compound  space group  case  theory  remark  result
CuAu-type InGaAs$_{2}$  -  interstitial Mn diffusion, an ordered alloy, path: the lowest for long-range travel within one plane, charge +2  r²SCAN  not checked against measurements  energy barrier to migration with the cell volume changed hydrostatically by -1.5% 0.753 eV; energy barrier to migration with the cell volume changed hydrostatically by +1.5% 0.716 eV; activation energy for migration under -2% biaxial strain in the (001) plane 0.761 eV; activation energy for migration under +2% biaxial strain in the (001) plane 0.701 eV; E$_{m}$ under uniaxial stress along [100] (tetragonal axes) at -1% strain, most favourable orientation 0.736 eV; E$_{m}$ under uniaxial stress along [100] (tetragonal axes) at +1% strain, most favourable orientation 0.720 eV
zinc blende SiGe  -  interstitial F atom, atomically ordered alloy, global-minimum geometry for each charge state q  r²SCAN  the same atoms are lower as another defect; not checked against measurements  (+/-) thermodynamic transition level above the valence band edge 0.15 eV; ∂(ε(+1/-1) − E$_{VBM}$)/∂P -30 meV/GPa; shift per unit pressure of the (+1/-1) trap depth measured from the conduction band edge, E$_{C}$ − E$_{T}$ 13 meV/GPa
reaction CoCp2* → Co(Cp)* + (Cp)* on Co(0001)  -  -  harmonic transition-state theory on optB88-vdW//rev-vdW-DF2  the same calculation in rev-vdW-DF2 missed its lab check on barriers; it probably has a faster way to split; the saddle is mainly another motion than the bond's breaking  lg(k$_{fwd}$/s⁻¹) at 200 °C 1.8; lg(k$_{fwd}$/s⁻¹) at 300 °C 3.6; lg(k$_{fwd}$/s⁻¹) at 400 °C 4.9; log10 of the reverse reaction rate per site in s⁻¹ at unit coverages and 300 °C -9.6; log₁₀ of the surface reaction probability per collision from the gas phase at 300 °C -2.1
isolated neutral Cl–Ti atom pair  -  lowest-energy state found, with respect to the isolated atoms  scalar-relativistic CCSD(T)  not checked against measurements; less sure, as one determinant describes the pair poorly  interaction potential at an internuclear distance of 1.6 Å 2.366 eV
pyridine on clean Ti(0001)  -  molecular adsorbate, areal density 0.84 nm⁻²  vdW-DF2  the same calculation in r2SCAN+rVV10 missed its lab check  adsorption energy, defined as E(adsorbate/surface) − E(surface) − E(free adsorbate) -2.85 eV
gas-phase reaction [Ba(NEt2)2]2 → 2 Ba(NEt2)2  -  -  ωB97M(2)//PBE0-D3(BJ)  not checked against measurements  ΔH$_{diss}$(298 K) 200.7 kJ/mol
splitting of a free Ga(O)H molecule into neutral GaH and O fragments  -  -  B2GP-PLYP-D3(BJ)//ωB97X-D3(BJ)  not checked against measurements  BDE at 0 K 4.45 eV
ZnInGaO$_{4}$  R3m, no. 160  substitutional Sc on the Ga site, ordered supercell, charge state 0, 1E+20 defects/cc, isotropic average  r²SCAN + T-matrix and Boltzmann transport  this method missed its lab check; the real, disordered material conducts heat much less well  k$_{L}$ (T = 200 K) 42.0 W/m·K; k$_{L}$ (T = 400 K) 16.9 W/m·K; k$_{L}$ (T = 600 K) 10.7 W/m·K
the gas-phase oxidative addition NbCp(CO)3 + SiH4 → NbH(SiH3)Cp(CO)3  -  -  transition-state theory with Eckart tunneling on PW6B95-D3(BJ)//ωB97X-D3(BJ)  the same calculation in ωB97M-V missed its lab check on rates; in ωB97M-V at 300 °C it's limited by collisions, so only an upper bound; overstated, as the saddle lies below the reactants; may be far slower at low pressure  log10 of the high-pressure-limit rate constant (cm³ molecule⁻¹ s⁻¹) at 100 °C -9.4; log10 of the high-pressure-limit rate constant (cm³ molecule⁻¹ s⁻¹) at 200 °C -9.3; log10 of the high-pressure-limit rate constant (cm³ molecule⁻¹ s⁻¹) at 300 °C -9.3; log10 of the high-pressure-limit rate constant (cm³ molecule⁻¹ s⁻¹) at 400 °C -9.3
gas-phase reaction MoF6 + NH3 → MoF5(NH2) + HF  -  -  ωB97M-V//PBE0-D3(BJ)  not checked against measurements; the barrier from the reactants' complex may be much higher  H$_{TS}$ − ΣH(separated reactants) at 298 K, one step 69.4 kJ/mol; single-step Gibbs energy of the transition state relative to separated reactants at 298 K and 1 bar 112 kJ/mol; single-step Gibbs energy of the transition state relative to separated reactants at 500 K and 1 bar 141 kJ/mol; single-step Gibbs energy of the transition state relative to separated reactants at 700 K and 1 bar 170 kJ/mol
polar orthorhombic (Pca21) ZrO$_{2}$  -  stress-free, uniform polarization reversal with oxygen crossing the cation planes, through Pbcm  r²SCAN+rVV10  not checked against measurements  energy barrier for polarization reversal 129.1 meV per formula unit; P$_{s}$ along c (ΔP/2) 66.5 μC/cm²
hydroxyl-covered (0001) face of alpha-Al$_{2}$O$_{3}$ with 15.3 bridged OH groups/nm²  -  band of the O-H stretch of weakly hydrogen-bonded OH bonded to two Al and Mo (one mode per cell) at the reacting site after the step O-H* + O-MoF5* → (O)2MoF4* + HF (earlier: MoF6 binds at O-H and loses F as HF), A$_{cell}$ = 1.4 nm²  GGA-PBEsol  not checked against measurements; the product may have lower forms; rough, from few k-points  total in-plane IR intensity per cell (both components added) 420 km/mol